Computed values

At the r2SCAN level, Sc2ReTc3 (P63/mmc) shows an E_form of -0.33 eV per atom.